InGaP2 (Cm, no. 8), neutral Ga monovacancy (site 2 of 2), 32-atom cell, chemical potentials of the pure elements | DFT (LDA) (remark: doubtful: it includes the strain energy of another functional's geometry) | E_f 4.49 eV
Y4Pd3Cu (Pmm2, no. 25), neutral Pd-on-Cu antisite, 32-atom cell, chemical potentials of the pure elements | DFT-PBEsol | E_f -1.28 eV